crystal & space group & theory & DOS near EF (about ±0.4 eV) [states/eV per atom] \\
\hline
ZrWN2 & No. 187 & SG4 & 0.385 \\
Zr4Ni3PdBi4 & No. 42 & vdW-DF2 & 0.726 \\